MgMoO4 (space group P-1) by r²SCAN => net magnetic moment 0.00 μB/atom
orthorhombic BiOF (space group Pnma) by r2SCAN+D4 => net magnetic moment 0.00 μB/atom
orthorhombic Hf₂YCaN₄ (space group Imma) by r²SCAN => net magnetic moment 0.00 μB/atom
rhombohedral W₂Nb₂TiC₅ (space group R3̄m) by r²SCAN => net magnetic moment 0.00 μB/atom
Sr3PbS4 (space group I4/mmm) by r2SCAN+rVV10 => net magnetic moment 0.00 μB/atom
monoclinic Sc₂O₃ (space group C2/m) by PBE0 => net magnetic moment 0.00 μB/atom
trigonal Sc₅B₄N₃ (space group P3̄m1) by r²SCAN => net magnetic moment 0.00 μB/atom
Cu3TaTe4 (space group P-43m) by r2SCAN+rVV10 => net magnetic moment 0.00 μB/atom
trigonal Lu₃B₃N (space group P3̄m1) by r²SCAN => net magnetic moment 0.00 μB/atom
triclinic V₃NbRh₄O₁₆ (space group P1) by r2SCAN+U => net magnetic moment 0.00 μB/atom
Si16BC14N (space group Pmm2) by r2SCANh => net magnetic moment 0.00 μB/atom
rhombohedral Ca₃Li₄O₅ (space group R3̄m) by r²SCAN => net magnetic moment 0.00 μB/atom
hexagonal Al₁₁GaO₁₇ (space group P6₃/mmc) by r²SCAN => net magnetic moment 0.00 μB/atom
tetragonal NiScC₂ (space group P4/nmm) by r²SCAN => net magnetic moment 0.00 μB/atom
Ge4AsTe4 (space group Cm) by rev-vdW-DF2 => net magnetic moment 0.00 μB/atom
RaAu (space group Pnma) by r²SCAN => net magnetic moment 0.00 μB/atom
tetragonal BaRb₆Si₈O₂₀ (space group P4/mbm) by r²SCAN => net magnetic moment 0.00 μB/atom
rhombohedral Mo₇TaHf₄ (space group R3̄m) by r²SCAN => net magnetic moment 0.00 μB/atom
cubic ZrSc₃C₃O (space group Pm3̄m) by r²SCAN => net magnetic moment 0.00 μB/atom
monoclinic Mo₄TiN₃ (space group P2₁/m) by r²SCAN => net magnetic moment 0.00 μB/atom
zircon-type VScO₄ by r²SCAN => net magnetic moment 0.00 μB/atom
monoclinic MoRaO₄ (space group P2₁/c) by r2SCAN+U => net magnetic moment 0.00 μB/atom
GdB3O6 (space group C2/m) by r²SCAN => net magnetic moment 0.00 μB/atom
tetragonal GeSi₁₁C₁₂ (space group P4̄m2) by r²SCAN => net magnetic moment 0.00 μB/atom
orthorhombic TlCs₂Sb₃As₄ (space group P2₁2₁2₁) by r2SCAN+rVV10 => net magnetic moment 0.00 μB/atom
orthorhombic VCuCs₂Te₄ (space group Pca2₁) by r²SCAN => net magnetic moment 0.00 μB/atom
Cu2In2SnS5 (space group P1) by optB86b-vdW => net magnetic moment 0.00 μB/atom
tetragonal FeCuSe₂ (space group P4̄m2) by r²SCAN => net magnetic moment 0.00 μB/atom
triclinic Sr₃Zr₂TiB₆O₁₈ (space group P1̄) by r²SCAN => net magnetic moment 0.00 μB/atom
YMg7 (space group P-6m2) by r²SCAN => net magnetic moment 0.00 μB/atom
cubic NbTi₇N₈ (space group Fm3̄m) by r²SCAN => net magnetic moment 0.00 μB/atom
tetragonal Au₂YSi₂ (space group I4/mmm) by r²SCAN => net magnetic moment 0.00 μB/atom